Computed values

formula & symmetry & method & density of states within about 0.2 eV of the Fermi level [states/eV per atom] \\
\hline
MgTi3Ni4 & R-3m & rMS-RPBEl & 0.850 \\